Simulation summary

At the level of a mean-field microkinetic model on optB88-vdW//rev-vdW-DF2 (worse than guessing on published processes), thermal-mode ALD Mo on Mo(111) (precursor: MoO2I2, co-reactant: H2) (doses: 10 Pa for 2 s then 100 Pa for 10 s, with 5 s purges) (remark: this model missed its lab check; a real surface may go on oxidising; self-limited growth, with solid MoO2 favoured; the precursor alone deposits more if its residues can form a compound) shows a net Mo growth per cycle at 300 °C of 0.31 atoms/nm² and a net Mo growth per cycle at 400 °C of 3.0 atoms/nm².

According to a mean-field microkinetic model on rev-vdW-DF2 (worse than guessing on published processes), MoOCl4/Si3H8 thermal ALD of Mo5Si3 (MoOCl4 dosed first) on Si-terminated Mo5Si3(110) (doses: 10 Pa for 2 s then 100 Pa for 10 s, with 5 s purges) (remark: this model missed its lab check; saturation is unsure, as dense layers rebuild the surface; no growth of Mo5Si3, with solid SiO2 favoured; that may be false, as this functional puts deposition too far uphill) has a net Mo growth per cycle at 400 °C of 0.00 atoms/nm² and a net Si growth per cycle at 400 °C of 0.00 atoms/nm².